First-principles data

TiTaRu₆ (P4/mmm), neutral Ru-on-Ta antisite defect, 32-atom simulation cell, with respect to the elemental phases by PBEsol => formation energy 0.82 eV
Sr₄GeTeI₂ (P2/m), neutral I-on-Te antisite defect, 32-atom simulation cell, with respect to the elemental phases by MACE-MPA-0+D3(BJ) (machine-learned potential) => formation energy 0.54 eV
ReTe2, neutral Te vacancy (site 2 of 4) in a sheet, 36-atom cell, Te-rich by PET-OMat-S (machine-learned potential) => formation energy 2.54 eV
Mg2HfO4 (I41/amd), neutral Mg-on-Hf antisite, 28-atom cell, from the pure elements by LDA (remark: doubtful: it includes the strain energy of another functional's geometry) => formation energy 8.29 eV
Ca2IrB (R3m), neutral Ca vacancy (site 2 of 2), 28-atom cell, from the pure elements by PBEsol => formation energy 1.72 eV
C15 YbRh₂, neutral Yb vacancy, in the ytterbium-rich limit, using a cell of 24 atoms by PBEsol (remark: doubtful) => formation energy 3.81 eV
NbWMo₂C₂ (P2₁), neutral Mo vacancy (site 1 of 2), 24-atom simulation cell, with respect to the elemental phases by MACE-MPA-0 (machine-learned potential) => formation energy 2.97 eV
MgLaPd₂ (R-3m), neutral Pd vacancy, 64-atom simulation cell, with respect to the elemental phases by SevenNet-0 (machine-learned potential) => formation energy 1.52 eV
NbRhP (Pnma), neutral P vacancy, 24-atom simulation cell, with respect to the elemental phases by r²SCAN => formation energy 2.98 eV
Zr5P2Se4 (C2/m), neutral Zr vacancy (site 2 of 3), 33-atom cell, from the pure elements by r²SCAN (remark: doubtful: it includes the strain energy of another functional's geometry) => formation energy 2.20 eV
Fe₂GaSi (P4/mmm), neutral Fe vacancy, 32-atom simulation cell, with respect to the elemental phases by r²SCAN (remark: doubtful) => formation energy -0.21 eV
SnGe₆ (P-1), neutral Sn vacancy, in the germanium-rich limit, using a cell of 28 atoms by HSE06 (remark: doubtful: it includes the strain energy of another functional's geometry) => formation energy 2.81 eV
skutterudite BaFe₄Sb₁₂, neutral Sb vacancy, 34-atom simulation cell, with respect to the elemental phases by TM (remark: doubtful: it includes the strain energy of another functional's geometry) => formation energy 3.09 eV
GaAl₂N₂P (P1), neutral P vacancy (next to 3 Al and 1 Ga), 24-atom simulation cell, with respect to the elemental phases by PBEsol => formation energy 1.82 eV
Sc₄InGa₃N₈ (P3m1), neutral Sc vacancy (site 4 of 4), 48-atom simulation cell, with respect to the elemental phases by SevenNet-0 (machine-learned potential) => formation energy 8.49 eV
MnFe₆Ga (P-6m2), neutral He interstitial, 24-atom simulation cell, with respect to the elemental phases by MACE-MPA-0 (machine-learned potential) => formation energy 0.77 eV
GaAlAsSb (P-4m2), neutral Cu interstitial, 32-atom simulation cell, with respect to the elemental phases by r²SCAN => formation energy 1.79 eV
Hf₂NiAl₃ (R-3m), neutral Hf vacancy, 24-atom simulation cell, with respect to the elemental phases by r²SCAN => formation energy 2.72 eV
Sn₄GeSSe₉ (P1), neutral native Se interstitial, 30-atom simulation cell, with respect to the elemental phases by HSE06+D3(BJ) (remark: doubtful: it includes the strain energy of another functional's geometry) => formation energy 1.39 eV
La8IrPt5 (I-4), neutral La vacancy (next to 3 Pt), 28-atom cell, from the pure elements by HSE06 (remark: doubtful: it includes the strain energy of another functional's geometry) => formation energy 2.05 eV
In₂Al₃P₂As₃ (Imm2), neutral As-on-P antisite defect (next to 4 Al), 30-atom simulation cell, with respect to the elemental phases by LDA (remark: doubtful: it includes the strain energy of another functional's geometry) => formation energy 0.09 eV
Ca₃Ni₆Cu₂Al (C2/m), neutral Ca vacancy (16-fold site), 36-atom simulation cell, with respect to the elemental phases by r²SCAN => formation energy 2.07 eV
YIn3N4 (Pm-3m), neutral In vacancy, 32-atom cell, from the pure elements by LDA (remark: doubtful: it includes the strain energy of another functional's geometry) => formation energy 3.85 eV
NiCo2Te4 (I41/amd), neutral Co vacancy, 28-atom cell, from the pure elements by SevenNet-0 (machine-learned potential) => formation energy 0.20 eV
Ti₃Si (Pm-3n), neutral O interstitial, in the silicon-rich limit, using a cell of 32 atoms by SevenNet-l3i5 (machine-learned potential) => formation energy -3.94 eV
InGa₆P₅As₂ (R3m), neutral P vacancy (site 1 of 5), 42-atom simulation cell, with respect to the elemental phases by LDA (remark: doubtful: it includes the strain energy of another functional's geometry) => formation energy 3.56 eV
Cd₂SnBr₆ (C2/m), neutral Br vacancy (next to 1 Cd and 2 Sn), 36-atom simulation cell, with respect to the elemental phases by LDA (remark: doubtful: it includes the strain energy of another functional's geometry) => formation energy 3.23 eV
YRh₂Bi₂ (Pmmn), neutral native Bi interstitial, 30-atom simulation cell, with respect to the elemental phases by HSE06 (remark: doubtful: it includes the strain energy of another functional's geometry) => formation energy 1.88 eV
Sc₆Au₅Ga (C2/m), neutral N interstitial, 36-atom simulation cell, with respect to the elemental phases by HSE06 (remark: doubtful: it includes the strain energy of another functional's geometry) => formation energy -1.23 eV
SrYAgSTe₂ (Cmcm), neutral Ag-on-Y antisite defect, 36-atom simulation cell, with respect to the elemental phases by r²SCAN+D3(BJ)-ATM => formation energy 5.73 eV
Ba₅In₂Sn (Fmmm), neutral In-on-Sn antisite defect, 32-atom simulation cell, with respect to the elemental phases by PBEsol => formation energy 0.89 eV
CaZnSi (P6₃/mmc), neutral Zn vacancy, 54-atom simulation cell, with respect to the elemental phases by HSE06 (remark: doubtful: it includes the strain energy of another functional's geometry) => formation energy 1.61 eV